NbN in Fm-3m; revPBE (remark: doubtful); density of states within about 0.2 eV of the Fermi energy 0.459 states/eV per atom
orthorhombic PbSnPF in Amm2, at 2 GPa; DFT (LDA); density of states within about 0.2 eV of the Fermi energy 0.255 states/eV per atom; mean Fermi speed 5.685 10⁵ m/s
tetragonal lutetium nickel borocarbide (LuNi2B2C) in I4/mmm; DFT (PBE); density of states within about 0.2 eV of the Fermi energy 0.480 states/eV per atom
orthorhombic Hf2W in Fmmm; DFT (PBEsol); density of states within about 0.2 eV of the Fermi energy 1.351 states/eV per atom; mean Fermi speed 3.578 10⁵ m/s
Al3NPSb in P3m1; revPBE+D3(BJ); density of states within about 0.2 eV of the Fermi energy 0.251 states/eV per atom
rock-salt zirconium nitride in Fm-3m, +1.5% biaxial strain in the (001) plane; DFT (PBE); density of states within about 0.2 eV of the Fermi energy 0.345 states/eV per atom; mean Fermi speed 9.794 10⁵ m/s; energy relative to the unstrained structure 9.037 meV/atom; average in-plane stress (σ_xx + σ_yy)/2 (tensile > 0) 7.936 GPa
hexagonal ordered Ta0.5Nb0.5Co3 in P-6m2; TPSS; density of states within about 0.2 eV of the Fermi energy 0.890 states/eV per atom
cubic MgAl2 in Fd-3m, +0.75% biaxial strain in the (001) plane; DFT (PBE); density of states within about 0.2 eV of the Fermi energy 0.350 states/eV per atom; energy relative to the unstrained structure 0.474 meV/atom; average in-plane stress (σ_xx + σ_yy)/2 (tensile > 0) 0.635 GPa
AuBe5-type HfNi5; LDA (VWN); density of states within about 0.2 eV of the Fermi energy 1.048 states/eV per atom
tetragonal Pb2TaSnO6 in P4/mmm; DFT (PBE); density of states within about 0.2 eV of the Fermi energy 0.258 states/eV per atom
cubic manganese nickel nitride (Mn3NiN) in Pm-3m; revPBE; density of states within about 0.2 eV of the Fermi energy 0.952 states/eV per atom; spin polarisation in the vicinity of the Fermi level -3.22 %; highest spin magnetic moment among all atomic sites 2.099 μB
δ-AuSn in P63/mmc, +2% uniaxial strain along [11-20]; DFT (PBEsol); density of states within about 0.2 eV of the Fermi energy 0.326 states/eV per atom; mean Fermi speed 11.30 10⁵ m/s; uniaxial stress (+ tensile, − compressive) 0.656 GPa
monoclinic ZrTi2NiSi4 in Pm, +4.5% shear strain between [100] and [010]; DFT (PBEsol); density of states within about 0.2 eV of the Fermi energy 0.580 states/eV per atom
tetragonal Ti2TaRu3 in P4/mmm; rSCAN; density of states within about 0.2 eV of the Fermi energy 0.461 states/eV per atom
TaS2, sheet; DFT (PBEsol); density of states within about 0.2 eV of the Fermi energy 0.730 states/eV per atom
tetragonal CdCuO2 in P4/mmm; vdW-DF-C09; density of states within about 0.2 eV of the Fermi energy 0.203 states/eV per atom; mean Fermi speed 5.872 10⁵ m/s
trigonal TaReSe3Te in P3m1, at 6 GPa; SCAN; density of states within about 0.2 eV of the Fermi energy 0.653 states/eV per atom
cubic TaGe in Fm-3m, on the lattice of HfGe; optB86b-vdW; density of states within about 0.2 eV of the Fermi energy 0.704 states/eV per atom; arithmetic mean of the Voigt and Reuss shear moduli 48.93 GPa; Young's modulus (Voigt–Reuss–Hill average) 126.4 GPa; elastic modulus C11 245.6 GPa; elastic modulus C12 28.48 GPa; elastic modulus C44 26.80 GPa
Fe3Ni4 in C2/m; DFT (r2SCAN); density of states within about 0.2 eV of the Fermi energy 0.787 states/eV per atom; spin polarisation in the vicinity of the Fermi level -62.94 %; highest spin magnetic moment among all atomic sites 3.003 μB
MnPtNi6 in P4/mmm, on the lattice of MnCoNi6; DFT (PBEsol); density of states within about 0.2 eV of the Fermi energy 1.565 states/eV per atom; spin polarisation in the vicinity of the Fermi level -20.65 %; highest spin magnetic moment among all atomic sites 2.846 μB
cubic PtNiSi in F-43m; DFT (LDA); density of states within about 0.2 eV of the Fermi energy 0.492 states/eV per atom; mean Fermi speed 5.812 10⁵ m/s
tetragonal CdSnO2 in P4/nmm, at 6 GPa; DFT (r2SCAN); density of states within about 0.2 eV of the Fermi energy 0.168 states/eV per atom
trigonal NiCo2Al2 in P3m1; DFT (LDA); density of states within about 0.2 eV of the Fermi energy 1.243 states/eV per atom; spin polarisation in the vicinity of the Fermi level -49.63 %
B2 YZn in Pm-3m; DFT (PBE); density of states within about 0.2 eV of the Fermi energy 1.145 states/eV per atom; mean Fermi speed 2.996 10⁵ m/s